Compound & Space group & Theory & Remark & Enthalpy of mixing ΔH$_{mix}$ from the Pm$\bar{3}$m end members Ca$_{3}$SnO and Ca$_{3}$GeO [meV/atom] \\
\hline
Ca6 Ge1 O2 Sn1 & Fm$\bar{3}$m & LDA (VWN) & doubtful: it includes the strain energy of another functional's geometry & 4.768 \\